Computed values

crystal  space group  system  observed  theory  remark  result
Cr4CoRh  F-43m  -  -  r2SCAN  -  density of states within about 0.2 eV of the Fermi level 0.737 states/eV per atom; shear modulus (Hill average) 119.7 GPa; Young's modulus (Hill average) 311.1 GPa; elastic constant C11 390.0 GPa; elastic constant C12 192.4 GPa; elastic constant C44 136.0 GPa
Ga2BN3  Imm2  at 2.5 GPa  -  PBEsol  without LO-TO splitting  highest zone-center phonon 927 cm-1
GaAgSO  P1  P1 order with 60% unlike pairs  -  HSE06  doubtful: a label or description may not fit the structure that was computed  median energy of the optical transitions 7.450 eV
TeAsBr  C2/m  -  -  r2SCAN+rVV10  -  formation energy -0.33 eV/atom
silicon monotelluride (SiTe)  Cmc2_1  +1.5% uniaxial strain along [001], other dimensions held  -  rev-vdW-DF2  -  energy relative to the unstrained cell 1.475 meV/atom; uniaxial stress, positive in tension 1.289 GPa
Ca4Zn2N2BiSb  I4/mmm  -  -  PBEsol  -  density of states within about 0.4 eV of the Fermi level 0.123 states/eV per atom
ordered CaAl0.5Ga0.5N  Ima2  -  -  PBEsol  -  calculated band gap 0.00 eV
SnBa3S4  P4/mmm  -  -  BEEF-vdW  -  hole mass (harmonic mean over directions) 0.279 m_e
HgCa4Te4S  Immm  -  -  PET-MAD-S 1.6 (machine-learned potential)  -  volume 30.2 Å³/atom
Li2MgSiS4  I-42m  -  -  HSE06  -  density 2.028 g/cm³; mean distance to the nearest neighbour 2.243 Å; lattice constant a 5.383 Å; lattice constant c 10.99 Å; mean distance from the S site to its 4 nearest neighbours 2.354 Å
ordered Sn0.5Ge0.5SSe  Cm  -1% biaxial strain in the (100) plane  -  r2SCAN+D3(BJ)  -  volume 22.6 Å³/atom
tetrataenite (FeNi)  -  +1.12% shear strain between [100] and [001]  unstrained Fe0.5Ni0.5 (alloy, Fm-3m): ordered moment 2.6 μB (for Fe, neutron diffraction and magnetometry)  r2SCAN  -  density of states within about 0.2 eV of the Fermi level 0.609 states/eV per atom; mean Fermi velocity 5.270 10⁵ m/s; spin polarisation near the Fermi level -56.08 %; largest spin moment on one atom 2.930 μB; energy relative to the unstrained cell 0.475 meV/atom; shear stress 1.278 GPa